Simulation summary

Crystal & Space group & Case & Method & Minimum S-Mo distance [angstrom] & Displacement of S from the ideal lattice site [angstrom] \\
\hline
molybdenum & Im-3m & F-S pair, with F off-centre on a vacant Mo site and S on the Mo site,, supercell of 108 sites, pair distance 2.67 Å, ideal sites 2.73 Å apart, no shared host neighbours, F with 4 neighbouring Mo & r2SCAN & 2.43 & 0.36 \\